KTlAl2Cl8 (potassium thallium aluminum chloride) (R-3) / r2SCAN+rVV10 / hole mass (in the ab plane): 10 m_e / hole mass (along c): 5.1 m_e
Pd2Pt3In2 intermetallic (C2/m) / r2SCAN / states at the Fermi level per eV per atom of its element (Pd 4d): 0.36 / states at the Fermi level per eV per atom of its element (Pt 5d): 0.52 / states at the Fermi level per eV per atom of its element (In 5s): 0.068 / states at the Fermi level per eV per atom of its element (In 5p): 0.32
Pd4Cu3In2 intermetallic (C2/m) / r2SCAN / permittivity at 633 nm (ε1): -10 / permittivity at 633 nm (ε2): 12
Ba3SnN (P63/mmc) / r2SCAN+rVV10 / states at the Fermi level: 0.65 per eV per atom